Computed values

| Compound | Symmetry | Case | Method | Substitution energy [eV] |
|---|---|---|---|---|
| Zn6S2Se3Te | No. 156 | As at the Se position (site 1 of 3), on 1 of 9 sublattice sites | DFT (r2SCAN) | 1.98 |
| Nb2WMoS8 | Pmm2 | In substituting for Nb (site 2 of 2), 1 in 4 | rev-vdW-DF2 | 4.42 |